DFT results

## KLiMgTe2 in No. 119
GGA-PBEsol results
single-crystal elastic constant C13: 9.74 GPa
single-crystal elastic constant C33: 36.22 GPa
single-crystal elastic constant C44: 3.08 GPa
Poisson's ratio from the Hill-averaged bulk and shear moduli: 0.326

## Mn2GaBi3 in No. 115
GGA-PBEsol results
single-crystal elastic constant C13: 46.01 GPa
single-crystal elastic constant C33: 120.7 GPa
single-crystal elastic constant C44: 25.20 GPa
highest spin magnetic moment among all atomic sites: 3.458 μB
Poisson's ratio from the Hill-averaged bulk and shear moduli: 0.306
isotropic aggregate VP: 3.059 km s⁻¹

## TiZn2Sn in No. 123
GGA-PBEsol results
single-crystal elastic constant C13: 62.63 GPa
single-crystal elastic constant C33: 183.8 GPa
single-crystal elastic constant C44: 66.91 GPa
direction-averaged Drude plasma frequency: 4.778 eV
ħω_p,ab: 4.840 eV
Drude plasma frequency for light polarized along c: 4.651 eV

## Al3P2As in P-4m2
GGA-PBEsol results
single-crystal elastic constant C13: 62.23 GPa
single-crystal elastic constant C33: 119.8 GPa
single-crystal elastic constant C44: 56.56 GPa
Poisson's ratio from the Hill-averaged bulk and shear moduli: 0.274
empirical Vickers hardness estimate: 6.584 GPa
isotropic aggregate VP: 7.026 km s⁻¹

## Cu2NiIn in No. 123
GGA-PBEsol results
single-crystal elastic constant C13: 122.1 GPa
single-crystal elastic constant C33: 192.5 GPa
single-crystal elastic constant C44: 70.56 GPa
Poisson's ratio from the Hill-averaged bulk and shear moduli: 0.346
isotropic aggregate VP: 4.789 km s⁻¹
shear sound speed (polycrystalline): 2.326 km s⁻¹

## Ti2TaPb in No. 123
r²SCAN results
single-crystal elastic constant C13: 88.24 GPa
single-crystal elastic constant C33: 201.6 GPa
single-crystal elastic constant C44: 78.13 GPa
Poisson's ratio from the Hill-averaged bulk and shear moduli: 0.297
isotropic aggregate VP: 4.449 km s⁻¹
shear sound speed (polycrystalline): 2.389 km s⁻¹

## KMoCl6 in R-3
GGA-PBEsol results
single-crystal elastic constant C13: 5.94 GPa
single-crystal elastic constant C33: 16.95 GPa
single-crystal elastic constant C44: 3.85 GPa
highest spin magnetic moment among all atomic sites: 0.723 μB
Poisson's ratio from the Hill-averaged bulk and shear moduli: 0.361
isotropic aggregate VP: 2.335 km s⁻¹

## Li3Sr3P2Sb in No. 189
GGA-PBEsol results
single-crystal elastic constant C13: 25.04 GPa
single-crystal elastic constant C33: 102.8 GPa
single-crystal elastic constant C44: 40.88 GPa
Poisson's ratio from the Hill-averaged bulk and shear moduli: 0.198
isotropic aggregate VP: 4.807 km s⁻¹
shear sound speed (polycrystalline): 2.949 km s⁻¹